First-principles data

Sr2CaSSe2 (C2/c) | revTPSS | hole mass (harmonic mean over directions): 0.497 m_e
rhombohedral Ga$_{2}$Al$_{2}$BP$_{5}$ (R3m, #160), +1.5% equibiaxial strain in (10$\bar{1}$0) | DFT (r2SCAN) (remark: doubtful) | static permittivity: 10.6